First-principles data

GaSe, sheet, +2.4% biaxial strain in its plane
functional: DFT-PBEsol
lowest Γ-point phonon frequency excluding acoustic modes (imaginary reported as negative): 54.32 cm⁻¹

B$_3$P$_2$As (P3m1)
functional: GW (G₀W₀@PBEsol)
computed band gap E$_g$: 1.7 eV